α-cristobalite SiO2(101) with 4.9 single silanols per nm², reaction O-V(NMe2)3* → O-V(NMe2)(NMeCH2)* + HNMe2 (hydrogen transfer between ligands; following O-H* + V(NMe2)4 → O-V(NMe2)3* + HNMe2; the grafted V is bonded to one O of the surface), 1.63 nm² cell by HSE06-D3(BJ)//r2SCAN+rVV10 (remark: not checked against measurements; the reference surface isn't in its lowest form) -> energy barrier measured from the start of the path 1.70 eV, reverse activation energy from the adsorbed products 1.03 eV, max(E_j − E_i) over all states i and later states j of the reaction path, including the desorbed state 1.70 eV